Task: estimate the r²SCAN+rVV10//rev-vdW-DF2 result for NH2 on Me-amd-precovered Ir(111) (2.5 Me-amd/nm²) (1.61 nm² cell, Me-amd: N,N'-dimethylacetamidinate) (remark: the same calculation in rev-vdW-DF2 missed its lab check on clean surfaces; the clean surface's cell may differ in width).
Answer: change in adsorption energy from the clean surface (positive if weaker) 0.37 eV

Q: What does HISS give for the Al–vacancy complex (Al_Si–V_C) in 4H-silicon carbide (h site of Si, k site of C, net magnetization 0 μB in the -1 charge state and 1 μB in the -2 charge state, -1 charge state in a metastable structure) (remark: the spin is unsure; a lower electronic state was found; such values missed their lab check)?
A: The relaxation energy (charge -1, from the geometry of charge -2) is 0.64 eV, the Huang Rhys factor (charge -1, from the geometry of charge -2) is 17, the effective phonon energy (charge -1, along the -1/-2 configuration coordinate) is 34 meV, the relaxation energy (charge -2, from the geometry of charge -1) is 0.62 eV, the Huang Rhys factor (charge -2, from the geometry of charge -1) is 16 and the effective phonon energy (charge -2, along the -1/-2 configuration coordinate) is 35 meV.

Task: estimate the HSE06+rVV10 on r²SCAN+rVV10 geometries result for 1T-HfSe2 monolayer, free-standing, with adjacent upper-face and lower-face Se vacancies at minimum separation and one Ca atom (remark: the same calculation in r2SCAN+rVV10 missed its lab check; the empty opening is metastable).
Answer: binding energy (at its deepest site, against the free atom, positive if bound) 2.92 eV and energy relative to an adatom on the pristine sheet (at its deepest site) 0.16 eV

Task: estimate the r²SCAN on r²SCAN+rVV10 geometries result for a Co atom (in C12H10Co2O6; bonded to 6 C) of reacted dicobalt hexacarbonyl tert-butylacetylene (rearranged) on bare AlN (10-10) substrate (θ = 0.59 nm⁻²) (remark: other products may be lower; less sure, as electrons probably drifted into a level that the hole pulls down).
Answer: Bader charge of Co (with the core hole, counting its charge) 0.48 e and adsorbate's gain of Bader electrons with the core hole (which overstates the charge transfer) 0.41

Task: estimate the r²SCAN+rVV10 result for the reaction In-O + NH3 → In-NH2 + H-O of one molecule with one In-O bond in In2O3 in non-crystalline form (one representative 2.15 Å bond, the attacked indium having 5 O neighbours and the leaving O having 4 In neighbours at 99°, 102° and 107° from the bond, before exposure to the molecule) (remark: a learned potential made the glass).
Answer: Bader charge of the attacked In 1.90 e and Bader charge of the leaving O -1.28 e

Task: estimate the LAK on r²SCAN geometries result for an O atom (bonded to 3 In and 1 Zn at 1.94 to 2.27 Å) in amorphous ternary oxide containing indium and zinc in a mole ratio of 5 to 1 (quenched structure 7, no defects) (remark: such values missed their lab check; a learned potential made the glass).
Answer: quadrupole coupling C_Q of ¹⁷O -2.83 MHz

Q: What does DFT-HSE06 give for an O atom (bonded to 1 Si at 1.69 Å and 2 Hf at 2.13 to 2.19 Å; 5.4 Å from the defect's centre; 3.1 Å into the amorphous HfSiO4 from the interface) at an O vacancy (charge 0; 2.8 Å into the amorphous HfSiO4 from the interface) in a stack of HfSiO4/Si(001) stack (remark: one small model of the interface; includes a wider rearrangement of the stack; atoms move off their sites)?
A: The intrinsic-atomic-orbital (IAO) charge of O (ground state) is -0.85 e.

Task: estimate the DFT-r2SCAN result for dissolved Bi in NiAl [Pm-3m] (rich limits set by the pure elements or spontaneous vacancies, ignoring other compounds) (remark: this method missed its lab check; this route is in doubt).
Answer: equilibrium activation energy of diffusion by Al vacancies, from its most stable site (Ni-rich) 2.54 eV and equilibrium activation energy of diffusion by Al vacancies, from its most stable site (Al-rich) 3.60 eV

Task: estimate the harmonic transition-state theory on rev-vdW-DF2 result for the reaction Ti(N(CH3)2)4* → Ti(N(CH3)2)3* + N(CH3)2* on Si-terminated C54-TiSi2(111) precovered with 8.8 Si per nm² (A = 1.82 nm²) (remark: this method missed its lab check on clean surfaces' barriers; the barrier may be far too high, as the path may not begin at the reactant's lowest pose; the search may have missed a lower arrangement of the layer).
Answer: log10 of the forward rate constant in s⁻¹ (200 °C) 6.0 and log10 of the reaction probability per collision from the gas (300 °C) -0.2

Task: estimate the CCSD(T)//ωB97X-D3(BJ) result for the gas-phase dissociative electron attachment e⁻ + Ni(MeCp)H → NiH⁻ + MeCp (remark: not checked against measurements; a ground state's spin is unsure).
Answer: thermochemical threshold energy at 0 K 2.68 eV

Task: estimate the DFT-HSE06 result for a Sn dopant on an Al site in Al3InP4 [No. 215] (ordered alloy, chemical potentials referenced to the elemental phases) (remark: a lower state may be missing; not checked against measurements).
Answer: formation energy with Fermi level in mid gap 1.46 eV, most stable charge with Fermi level in mid gap 1 e and formation energy with Fermi level at valence band top (charge +1) 0.26 eV

Q: What does ωB97X-D3(BJ) give for a ligand-transfer intermediate in the gas-phase reaction Mo(CH3)3F3 + Al(CH3)3 → Mo(CH3)4F2 + Al(CH3)2F (spin singlet, original and newly formed bonds coexisting)?
A: The entropy at 298 K and 1 bar relative to the separated reactants is -200.1 J/(mol K) and the total Hirshfeld charge on the first reactant's atoms is 0.06 e.